DFT results

r²SCAN+rVV10 gives LiAl5Sb5I (R3m) a volume of 29 Å³/atom.
r2SCAN predicts that Sc4O5 (I4/m) has a volume of 12 Å³/atom.
r²SCAN+rVV10 gives Nd7B8C8TeSeS3 (P1) a volume of 15 Å³/atom.
r2SCAN predicts that Si12O23 (C2) has a volume of 13 Å³/atom.
r2SCAN gives RbAg2Se2 (Cm) a volume of 28 Å³/atom.
HSE06 predicts that ZnBe3Se4 (P3m1) has a volume of 19 Å³/atom.
r2SCAN predicts that CsNb3O6 (P6_3/mcm) has a volume of 17 Å³/atom.
r²SCAN+rVV10 gives Mg7Sc14Ti2Te28Se4 (Cm) a volume of 30 Å³/atom.